Compound & Symmetry & System & Method & Remark & Result \\
\hline
In2Ti2O7 & C2/m & Ti on In's site, in the growth that favours it most & r²SCAN with HSE06 band edges & further charges may be stable & E$_{form}$ at the VBM (q = +1) -3.12 eV; E$_{form}$ at the VBM (q = 0) 0.82 eV; E$_{form}$ at the VBM (q = -1) 6.57 eV \\
MgSn$_{5}$Te$_{6}$ & C2/m & Sn monovacancy, lattice site 4h, frac. coords 0 0.17 0.5, in the growth limit where the defect forms most readily & r²SCAN+rVV10 with HSE06 band edges & Its formation energy is below zero at every Fermi level, so either the crystal takes up this defect in bulk, or a competing phase that would limit it isn't listed & E$_{form}$ at the VBM (q = 0) -0.63 eV; E$_{form}$ at the VBM (q = -1) -0.63 eV; E$_{form}$ at the VBM (q = -2) -0.63 eV \\